| Crystal | Case | Theory | Remark | E_A (Arrhenius) for volatile product desorption at 250 °C [eV] | log10(ν_des / s⁻¹) of the gaseous product at 250 °C | log10 of the desorption rate constant of the gaseous product in s⁻¹ at 250 °C |
|---|---|---|---|---|---|---|
| amorphous SiO₂ with 4.1×10¹⁴ OH/cm² | reaction O-H* + Hf(OiPr)4 → O-Hf(OiPr)3* + iPrOH (Hf(OiPr)4 = tetraisopropoxohafnium) at a full inhibitor layer of bis(dimethylamino)dimethylsilane (bound by SiMe2(NMe2)2 + H* → SiC4H12N* + C2H7N; 2.1 per nm²), 1.45 nm² cell, gas at 10 Pa | transition-state theory on r2SCAN+rVV10 | not checked against measurements; one patch of a glass that a learned potential made; the separated products may be too high; the slab has a lower form; with estimated vibrations | 0.54 | 17.6 | 12.4 |